With r2SCAN+rVV10, we obtain for Rb4OIBr [Cmcm] an avg. Bader charge (Rb) of 0.80 e, an avg. Bader charge (O) of -1.51 e, an avg. Bader charge (I) of -0.82 e and an avg. Bader charge (Br) of -0.86 e.
Calculations on Nb6NiIr [Pm-3] with r2SCAN yield an avg. Bader charge (Nb) of 0.57 e, an avg. Bader charge (Ni) of -1.18 e and an avg. Bader charge (Ir) of -2.26 e.
Calculations on triclinic C15H10N2S [P-1] with r2SCAN+rVV10 yield an avg. Bader charge (C) of 0.10 e, an avg. Bader charge (H) of 0.10 e, an avg. Bader charge (N) of -1.34 e and an avg. Bader charge (S) of 0.21 e.
With r2SCAN+rVV10, we obtain for triclinic C20H20Cl2N4PtS4 [P-1] an avg. Bader charge (N) of -1.35 e, an avg. Bader charge (H) of 0.19 e, an avg. Bader charge (Pt) of 0.27 e, an avg. Bader charge (C) of 0.14 e, an avg. Bader charge (S) of 0.02 e and an avg. Bader charge (Cl) of -0.76 e.
With r2SCAN, we obtain for monoclinic AgB4FO6 [C2] an avg. Bader charge (Ag) of 0.79 e, an avg. Bader charge (B) of 2.44 e, an avg. Bader charge (O) of -1.62 e and an avg. Bader charge (F) of -0.86 e.
With r2SCAN, we obtain for orthorhombic CoCu5Sc6 [Immm] an avg. Bader charge (Sc) of 1.48 e, an avg. Bader charge (Co) of -1.58 e and an avg. Bader charge (Cu) of -1.46 e.
With r2SCAN+rVV10, we obtain for tetragonal Ag3Bi4MgSr2 [P-4m2] an avg. Bader charge (Sr) of 1.45 e, an avg. Bader charge (Mg) of 1.52 e, an avg. Bader charge (Ag) of -0.35 e and an avg. Bader charge (Bi) of -0.84 e.
With r2SCAN, we obtain for rhombohedral BaCu4P10 [R3m] an avg. Bader charge (Ba) of 1.38 e, an avg. Bader charge (Cu) of 0.22 e and an avg. Bader charge (P) of -0.22 e.